Computed values

| crystal | symmetry | system | functional | result |
|---|---|---|---|---|
| tungsten(IV) telluride (WTe$_{2}$) | - | atomically thin sheet, ε$_{biax}$ = +1% in plane | DFT (r2SCAN) | energy relative to the unstrained cell 2.468 meV/atom; mean in-plane stress, positive in tension 1.096 N/m |
| Ru5Pt3Ag2 | Cmmm | -3% uniaxial strain along [100] | CHGNet 0.3.0 (machine-learned potential) | energy relative to the unstrained cell 2.296 meV/atom; uniaxial stress, positive in tension -1.438 GPa |
| Ba$_{2}$O$_{6}$TaTi | P4/mmm, no. 123 | biaxial ε$_{∥}$ = -3%, (110) plane | MACE-MPA-0 (machine-learned potential) | energy relative to the unstrained cell 25.36 meV/atom; mean in-plane stress, positive in tension -10.55 GPa |
| InVO3 | R3c | -1.2% uniaxial strain along [0001] | PET-OMat-S (machine-learned potential) | energy relative to the unstrained cell 0.931 meV/atom; uniaxial stress, positive in tension -1.816 GPa |